Simulation summary

Crystal; Space group; System; Method; Remark; Computed band gap [eV]
LaRu2GeP; I4mm; biaxially strained by +2% in the (001) plane; vdW-DF-C09; -; 0.00
PtN2; Pa-3; +1.5% [001] uniaxial strain; optB86b-vdW; -; 1.35
PtNi5; P-6m2; biaxially strained by +0.75% in the (0001) plane; MS-B86bl; doubtful: the cell isn't fully relaxed; 0.00
MgRuPdIn; F-43m; biaxially strained by -0.8% in the (111) plane; r2SCAN-L; -; 0.00
CdZn2STe2; I-4m2; -; HSE06; -; 1.70
Zr4CN; Cmmm; biaxially strained by +2% in the (010) plane; HSEsol; -; 0.00
Y2Cu2Sn; P2/m; -; LDA; -; 0.00
MgAgGaSe2S; P1; -; evGW@r2SCAN; -; 2.10